Simulation summary

Rb3KBa4Ti4Nb4O24 [P3m1] by HSE06 => calculated bandgap 3.78 eV
ordered Ga0.5Al0.5Sb [P-4m2] by a fit to the RPA's screening (on r²SCAN's bands) => inverse screening length μ 1.14 Å⁻¹
TaV2S6 [P21/m] by r²SCAN+rVV10 => ΔE_f -1.13 eV per atom
Na2ZnPbSn4 [Cc] by HSE06 => calculated smallest direct gap 0.76 eV